First-principles data

At the DFT (r2SCAN) level, Al$_5$Cu$_4$Co (C2/m, monoclinic) shows a lattice constant a of 11.91 Å, a lattice constant b of 3.997 Å, a lattice constant c of 6.691 Å, a density of 5.566 g/cm³, a mean distance to the nearest neighbour of 2.429 Å and a β of the conventional cell of 122.9 °.
According to DFT (r2SCAN), a tin-on-gallium substitution in GaZnZr$_4$ (I422, tetragonal) (site fraction 1/4) has a lattice constant a of 6.790 Å, a lattice constant c of 5.353 Å, a mean distance from the doped site to its 2 nearest neighbours of 2.722 Å and a change in volume per atom of 2.163 %.
At the HSE03 level, MnAg$_3$F$_7$ (Cm, monoclinic) shows a largest spin moment on one atom of 2.691 μB.
According to DFT (PBEsol), SnAuGd(10$\bar{1}$0) surface (P6$_3$mc, hexagonal) (4.0 Å thick film) has a mean distance to the nearest neighbour of 2.814 Å, a distance between the film's outermost nuclei of 3.133 Å and a shortest distance between two atoms of 2.707 Å.